Computed values

PBE+D3(BJ) gives ReSSe (P-3m1) a density of states within about 0.2 eV of the Fermi level of 0.640 states/eV per atom.